Computed values

With r²SCAN+U, we obtain for tetragonal MgTiWO6 (space group #102) a ρ of 6.03 g/cc and an energy relative to competing phases of 47 meV/atom.

With r²SCAN+U, we obtain for orthorhombic IrV3O8 (space group #47) a formation energy of -2.08 eV per atom.

With r²SCAN+U, we obtain for monoclinic Bi2FeCrO6 (space group #7) a largest site-resolved magnetic moment of 3.95 μ_B, a saturation magnetization of 0.19 T and a FM stabilisation energy against the most favourable competing order of -24.9 meV per magnetic atom.

With DFT-HSE06, we obtain for monoclinic K3SmI6 (space group #14) (remark: 4f levels left out) a calculated bandgap energy of 4.37 eV.

With DFT-r2SCAN, we obtain for the (100) surface plane of cubic Nb7Bi (space group #229) a surface formation energy of 2.01 J/m^2.

With DFT-HSE06, we obtain for orthorhombic CuPtO2 (space group #53) a calculated bandgap energy of 2.51 eV.

With DFT-r2SCAN, we obtain for LaNdRhIrO6 (space group P21) a bulk modulus B_0 of 200 GPa.

Calculations on orthorhombic La2HfO5 (space group #62) with DFT-HSE06 yield a formation energy of -3.61 eV per atom.